{"compound": "C4I2F6Te", "space_group": "C2/c", "method": "rVV10", "volume [Å³ per atom]": 20.5}